First-principles data

formula & symmetry & system & method & remark & result \\
\hline
Zr2Rh3Ni3 & #47 & - & PET-OMat-S (machine-learned potential) & - & mean atomic volume 14.3 Å³ per atom \\
Sr4Mg3Zn2(110) slab & #12 & slab thickness = 12.8 Å & HSE06 & - & vacuum work function 2.56 eV \\
MgCuP(10-10) slab & #189 & slab thickness = 21.7 Å & r²SCAN+rVV10 & - & surface energy per unit area 1.31 J/m² \\
NaCl-type GaTe & - & B-for-Te substitution (B_Te), 1 out of 16 & LDA & - & electronic DOS in a window of about ±0.4 eV centered on the Fermi energy 0.371 states/eV per atom \\
Zr2Al3(100) slab & #43 & slab thickness = 7.2 Å & r2SCAN & - & surface energy per unit area 1.87 J/m² \\
AuCu4Mg4 & #139 & - & HSE06 & - & mean atomic volume 15.9 Å³ per atom \\
Cs2BiF6 & Fm-3m & (111) surface, 10.7 Å film & r²SCAN+SOC & - & electronic DOS in a window of about ±0.2 eV centered on the Fermi energy 0.549 states/eV per atom \\
Mn5Al(100) slab & #65 & slab thickness = 7.8 Å & PBEsol & doubtful & surface energy per unit area 2.90 J/m² \\
cubic Laves phase PuAl2 & - & - & TM & - & theoretical occupied-unoccupied gap 0.036 eV \\
Ca3Pt4Ga2 & #12 & - & SevenNet-l3i5 (machine-learned potential) & - & mean atomic volume 21.4 Å³ per atom \\
spinel CdAl2O4 & - & - & HSE06 & - & longitudinal sound velocity vl (polycrystalline) 7.539 km s⁻¹; S-wave velocity of the polycrystalline material 3.801 km s⁻¹; elastic Debye temperature θD 580.2 K \\
LiMnF4 & #14 & - & SevenNet-l3i5 (machine-learned potential) & - & mean atomic volume 11.6 Å³ per atom \\
Nb6CS7 & #1 & closely spaced impurity pair & PBEsol & doubtful: the reference from which the result counts may be unsound & E(pair) − E(isolated defects) -1.647 eV \\
BiTeO3I & #14 & Sn-for-Bi substitution (Sn_Bi), 1 out of 4 & r²SCAN+D3(BJ) & - & net spin magnetic moment per cell 1 μ_B; maximum atom-resolved spin moment 0.189 μ_B \\
BaNbRhO6 & #149 & - & PBEsol & - & mean atomic volume 15.1 Å³ per atom \\
InAl2P3 & #156 & Ge-for-Al substitution (Ge_Al) (site 4 of 4), 1 out of 16 & r2SCAN & doubtful: the moment doesn't fit the electron count, so bands are partly filled on this k-mesh & theoretical largest eigenvalue gap in the neighborhood of the Fermi level 0.272 eV; theoretical occupied-unoccupied gap 0.000 eV \\
BaInAs & #62 & - & SevenNet-0 (machine-learned potential) & - & Hill-averaged shear modulus GH 10.98 GPa; Hill-averaged Young's modulus 29.07 GPa; highest Γ-point phonon frequency of the simulation cell 139.5 cm-1; VRH Poisson's ratio 0.324; longitudinal sound velocity vl (polycrystalline) 2.790 km s⁻¹; S-wave velocity of the polycrystalline material 1.423 km s⁻¹ \\
Ca4N2ClI & #166 & C-for-N substitution (C_N), 1 out of 8 & PBEsol & - & net spin magnetic moment per cell 1 μ_B; maximum atom-resolved spin moment 0.604 μ_B \\
Au2In & - & (101)-oriented film, thickness ≈ 9 Å, Bi substituted for the outermost In & HSE12 & doubtful: this k-mesh is coarse for a metal & vacuum work function 4.10 eV \\
Mo10Si5P & C2 & neutral Si vacancy (next to 8 Mo and 2 P), 32-atom cell & PBEsol & - & electronic DOS in a window of about ±0.4 eV centered on the Fermi energy 0.684 states/eV per atom \\
Mn2FeGa & - & (110)-oriented film, slab thickness of about 8 Å & r2SCAN & - & electronic DOS in a window of about ±0.2 eV centered on the Fermi energy 0.758 states/eV per atom; spin polarization around the Fermi energy -24.32 %; maximum atom-resolved spin moment 3.557 μ_B \\
Mo2InGaO8 & #5 & - & r2SCAN & - & formation energy -1.95 eV per atom \\
Ti10Zn8AlGa & #139 & - & r2SCAN & - & mass density 5.972 g cm⁻³; average nearest-neighbor distance ⟨dNN⟩ 2.765 Å; a-axis length 3.982 Å; c-axis lattice parameter 38.53 Å; mean nearest-neighbour (NN) distance of aluminum for a coordination number of 12 2.800 Å; mean nearest-neighbour (NN) distance of gallium for a coordination number of 12 2.800 Å \\
CuAu-ordered CuInS2 & #115 & Hg-for-In substitution (Hg_In), 1 out of 8 & LDA & - & theoretical occupied-unoccupied gap 0.000 eV \\
Zr5N5O2 & #12 & neutral N vacancy (V_N) (5-fold site), 36-atom supercell & r2SCAN & doubtful: the average over energy may be far from the value at the Fermi level itself, and can even change the other way & electronic DOS in a window of about ±0.4 eV centered on the Fermi energy 0.123 states/eV per atom \\
In4PAs3(100) slab & #31 & slab thickness = 4.3 Å & r2SCAN & - & ionization potential (IP) 5.38 eV \\
K2PdTe2(100) slab & #71 & slab thickness = 6.0 Å & r2SCAN & - & surface energy per unit area 0.59 J/m² \\
AuCu3Sn2Bi2 & #156 & neutral Sn-on-Au antisite (Sn_Au), 32-atom supercell, elemental reference states & SevenNet-l3i5 (machine-learned potential) & - & defect formation energy 0.69 eV \\
MoW2FeS4 & P-1 & - & MACE-MPA-0 (machine-learned potential) & - & Hill-averaged shear modulus GH 42.69 GPa; Hill-averaged Young's modulus 111.0 GPa; highest Γ-point phonon frequency of the simulation cell 371.4 cm-1; mixing enthalpy with respect to P-1 Mo3FeS4 and P-1 W3FeS4 -1.035 meV atom⁻¹; VRH Poisson's ratio 0.300; longitudinal sound velocity vl (polycrystalline) 4.333 km s⁻¹ \\
B2 RuAl & #221 & Gd-for-Ru substitution (Gd_Ru), 6.25% Gd-doped & PBEsol & - & a-axis length 3.008 Å; ⟨d⟩ from the doped site to its 8 NNs 2.796 Å; per-atom volume change ΔV/V0 3.303 % \\
Mg3Pd3Ga2 & Cmcm & - & r2SCAN & - & a-axis length 4.184 Å; lattice constant b 9.935 Å; c-axis lattice parameter 13.11 Å; mass density 6.481 g cm⁻³; average nearest-neighbor distance ⟨dNN⟩ 2.591 Å; shortest interatomic distance d_min 2.506 Å \\
A15 Nb3Si & #223 & Co-for-Nb substitution (Co_Nb), 1 out of 24 & HSE06 & - & electronic DOS in a window of about ±0.4 eV centered on the Fermi energy 0.724 states/eV per atom \\